{"compound": "surface reaction CH₃CO_ads → CH₂CO_ads + H_ads on single-crystal Ir(111)", "method": "r2SCAN+rVV10//rev-vdW-DF2", "remark": "the same calculation in rev-vdW-DF2 missed its lab check", "activation barrier from the adsorbed reactant [eV]": 0.88}
{"compound": "the reaction CH3CH* → CH3C* + H* on Rh(211)", "method": "optB88-vdW//rev-vdW-DF2", "remark": "the same calculation in rev-vdW-DF2 missed its lab check", "activation barrier from the adsorbed reactant [eV]": 0.30}
{"compound": "reaction Ru(acac)* → Ru(CH3C(O)CC(CH3)O)* + H* on Ru/Si-terminated CsCl-type RuSi(110)", "system": "acac: acetylacetonate", "method": "RPBE//rev-vdW-DF2", "remark": "the barrier may be too low, as DFT didn't follow the whole path", "activation barrier from the adsorbed reactant [eV]": 1.64}
{"compound": "reaction chain-C6* → 2 CCC* on Si-terminated MnP-type RhSi(011) (axes b < a < c)", "system": "chain-C6: a chain of bare carbon atoms", "method": "RPBE//rev-vdW-DF2", "activation barrier from the adsorbed reactant [eV]": 1.73}
{"compound": "reaction Mo((CH3)3CN)2(N(CH3)2)(NH)* → Mo((CH3)3CN)2(N(CH3)2)N* + H* on Mo/N-terminated β-Mo2N(001)", "method": "RPBE//rev-vdW-DF2", "remark": "the program warned about an electronic state", "activation barrier from the adsorbed reactant [eV]": 1.26}
{"compound": "decomposition of SiH₂F* into SiH₂* and F* over Si/Ti-terminated TiSi₂(131) in the C54 phase (lattice constants ordered a < b < c)", "method": "rev-vdW-DF2", "remark": "this method missed its lab check", "activation barrier from the adsorbed reactant [eV]": 0.06}
{"compound": "reaction Co(iPr-amd)* → Co(CH3CH(CH2)NC(CH3)NCH(CH3)CH3)* + H* on Al/Co-terminated CoAl(110)", "system": "iPr-amd: N,N'-diisopropylacetamidinate", "method": "rev-vdW-DF2", "remark": "this method missed its lab check; the program warned about an electronic state", "activation barrier from the adsorbed reactant [eV]": 0.82}
{"compound": "MoSi₂(101̄1) surface reaction MoOCl₃* → MoCl₃* + O* (hexagonal crystal structure, Si-terminated slab)", "method": "r2SCAN+rVV10//rev-vdW-DF2", "remark": "the same calculation in rev-vdW-DF2 missed its lab check; the surface itself rearranges", "activation barrier from the adsorbed reactant [eV]": 0.62, "energy of the transition state relative to the gas-phase reactant [eV]": -2.64}